First-principles data

Formula & Space group & Theory & Result & measured \\
\hline
trigonal Fe$_2$Co$_3$Al & P-3m1 & DFT (r2SCAN) & net moment 1.7 μB per atom & - \\
zinc-blende BeSe & - & hybrid DFT (HSE06) & computed least direct gap 5.44 eV & smallest direct gap = 5.5 eV (zincblende, direct gap at zone centre) \\